Simulation summary

* HCO on iridium(111) with a Me-amd precoverage of 2.5 per nm², 1.61 nm² cell, Me-amd: N,N'-dimethylacetamidinate: rev-vdW-DF2 (remark: this method missed its lab check on clean surfaces) energy of formation from CH4(g), H2O(g) and H2(g) 1.15 eV
* hexagonal TaN (tantalum(III) nitride) [P-6m2, #187], freestanding 1.3 nm (0001) film, 9 atomic layers, Ta-terminated on both sides, ordered F adlayer of 6.7 atoms/nm² on the top surface, T = 300 K, transport along [11-20]: PBEsol + non-self-consistent spin-orbit coupling on rescaled r²SCAN geometries (remark: not checked against measurements; a slightly lower magnetic state may exist) ballistic conductance divided by width (G_b/W) 4.62 G₀/nm, ballistic Landauer conductance per cross-sectional area G/A 0.277 ×10¹⁵ S/m², ballistic G/A as a fraction of the bulk value 14.6, fraction of bulk conductivity at the same constant scattering time 13.5
* amorphous mixed oxide of indium, gallium and zinc in the atomic proportions 5:1:3, Ga atom (neighbours O at 1.80, 1.85, 1.87 and 1.89 Å; nearest metal Ga at 3.25 Å; 2.45 Å from the defect) at interstitial H (charge +1; as a hydroxyl; nearest metals In at 2.5 Å, Ga at 2.5 Å, Zn at 2.9 Å, In at 2.9 Å and In at 3.1 Å): LAK ΔSCF on r²SCAN geometries (remark: not checked against measurements; a learned potential made the glass; includes a lasting rearrangement of the glass; without the cell's charged background, about 0.2 eV higher per unit of positive charge) core-electron binding energy shift ΔCEBE of Ga 2p from the Ga mean in the defect-free film 0.32 eV
* vacuum-separated HfO2 (101) slab containing 8 cation planes and constructed from the non-centrosymmetric orthorhombic structure (space group Pca2_1), polar axis along c, 1×2 supercell, 1 O²⁻ transferred from the negative to the positive surface per 73 Å²: LDA on r²SCAN+rVV10 geometries (remark: not checked against measurements; the bare film is only metastable) total-energy difference from the pristine slab per charge pair introduced at the surfaces (negative = stabilizing) -1.618 eV
* F on O's site in amorphous In-Ga-Zn oxide (In:Ga:Zn = 3:1:2), at an O site originally bonded to In at 2.10 Å, In at 2.18 Å, In at 2.21 Å, In at 2.27 Å: DD-PBE0 (remark: a learned potential made the glass; not checked against measurements; one site in one model) Fermi level, counted upwards from the conduction band minimum, at which the ion takes two electrons and parts into a neutral O vacancy and a distant ion (charge +1) 0.47 eV
* the gas-phase ligand exchange ZrHF3 + AlH3 → ZrH2F2 + AlH2F: PW6B95-D3(BJ)//ωB97X-D3(BJ) (remark: not checked against measurements) enthalpy change of the reaction at 298 K 44.3 kJ mol⁻¹
* amorphous In-Ga-Zn oxide (In:Ga:Zn = 10:1:1), O atom (of a hydroxyl; neighbours In at 2.12 Å (which has 5 O), Zn at 2.17 Å (4 O), In at 2.35 Å (6 O); H at 0.987 Å; 0.99 Å from the defect) at interstitial H (charge -1; as a hydroxyl; nearest metals In at 2.3 Å, Zn at 2.4 Å, In at 2.5 Å, In at 2.7 Å and In at 2.9 Å): LAK on r²SCAN geometries (remark: such values missed their lab check; a learned potential made the glass; it may ionize in a larger cell; metals trap two of the electrons, and in HSE06 such forms are almost never as stable as charge +1; includes a lasting rearrangement of the glass) ¹⁷O quadrupolar coupling constant C_Q -4.43 MHz, asymmetry parameter of the nuclear quadrupole interaction 0.25
* cubic Cu (copper) [Fm-3m, #225], substitutional Zn-F pair (both on Cu sites), 108-site cell, d_pair = 2.64 Å, site-to-site distance 2.53 Å, 2 host neighbors in common: DFT (r2SCAN) shortest fluorine-copper distance 2.22 Å, F off-site displacement 0.42 Å
* monoclinic zirconium(IV) oxide [P2_1/c, #14], (Sr(Zr) + V(O)) complex, charge -1, spin 1/2, on the O site with 3 Zr at a mean 2.09 Å, about C1 symmetry, nucleus: O with 3 Zr at 2.07 to 2.15 Å, 2.15 Å from the atom with the most spin: r²SCAN on HSE06 geometries (remark: the sign means little, as η is near 1) ¹⁷O nuclear quadrupole coupling e²Qq/h 0.87 MHz
* amorphous Ga-Zn oxide (Ga:Zn = 1:1), Zn atom (bonded to 4 O at 1.94 to 2.11 Å), defect-free, quenched sample 6: DFT (r2SCAN) (remark: such values missed their lab check; a learned potential made the glass; the sign means little, as η is near 1) C_Q(⁶⁷Zn) -20.8 MHz, asymmetry parameter of the nuclear quadrupole interaction 0.91
* B_C with additional H in the near-interface region of SiO2/4H-SiC(11-20), 2.2 Å into the 4H-SiC from interface 1: hybrid DFT (HSE06) (remark: one site in one model; includes a wider rearrangement of the stack; the passivant doesn't stay bonded at the defect; its depth differs with its charge; not checked against measurements) hydrogen binding energy (> 0 if bound) relative to the interstitial 6.8 Å within 4H-SiC, E_F at the VBM of 4H-SiC 0.84 eV
* low-cristobalite SiO2(101) (single-silanol coverage: 4.9 nm⁻²), band of the Si-O stretch of O bonded to Si and W (mixed with the W-O stretch of O bonded to Si and W; one mode per cell) at the reacting site after the step O-SiMe3* + WF6 → O-WF5* + SiMe3F (earlier: SiMe3(NMe2) binds at O-H and loses NMe2 as HNMe2), 1.6 nm² supercell: r²SCAN+rVV10 (remark: such values missed their lab check in r2SCAN+rVV10; the product may have lower forms) harmonic vibrational frequency 1035 cm-1, harmonic wavenumber after deuteration (H → D) 1033 cm-1
* aqueous [TaO(C2H4NO2)(OH)3]⁻, distorted octahedral, singlet, ligand bound by 1 O on N and 1 carbonyl O, protonated at amide N; ligand, in any protonation state: acetohydroxamate: ωB97M-V/SMD//B3LYP-D4 with no outer waters Wiberg bond order from Ta to the ligand's O on N 0.52, Wiberg bond order from Ta to the ligand's carbonyl O 0.27, Wiberg bond index (WBI) of the Ta–oxo bond 1.61, minimum tantalum–hydroxide Wiberg bond index 0.70, Ta–OH Wiberg bond order (highest value) 0.74
* β-Si3N4(0001) with 6.0 NH2/nm² and 6.0 NH/nm², band of the antisymmetric N-H stretch of NH2 bonded to Si (one mode per cell) at the reacting site before the step N-HfCl3* + N2H4 → N-HfCl2(NHNH2)* + HCl (earlier: HfCl4 binds at N-H and loses Cl as HCl), 1.5 nm² supercell: rev-vdW-DF2 (remark: such values missed their lab check in r2SCAN+rVV10) harmonic vibrational frequency 3526 cm-1
* F/GaAs(110) with 17.7 F atoms nm⁻² adsorbed on the originally clean surface, removal of one surface atom as AsF3(g), surface unit cell of 1.35 nm²: RPBE//r²SCAN+rVV10 (remark: not checked against measurements; a rebuilt layer, which a real surface needn't reach; an upper bound) energy of removal at the most favourable site found, using surface ligands where any are needed 0.22 eV
* adsorbed Cu monomer at a type-B step (triangular microfacet) on Re(0001): transition-state theory on RPBE with r²SCAN+rVV10's prefactor (remark: the same calculation in r2SCAN+rVV10 missed its lab check on barriers) per-path rate constant for hopping along the foot of the step at 25 °C 440000 s⁻¹, per-path rate constant for hopping along the foot of the step at 100 °C 9.2e+06 s⁻¹, per-path rate constant for hopping along the foot of the step at 250 °C 3e+08 s⁻¹, per-path rate constant for hopping along the foot of the step at 400 °C 2e+09 s⁻¹